Rh2Si (Pnma) | r²SCAN | density 9.86 g/cm³ | energy above competing phases -33 meV/atom | cohesive energy 5.93 eV/atom | states at Fermi level 0.75 per eV per atom; vs expt.: density 9.9 g/cm³ (α-Co2Si type)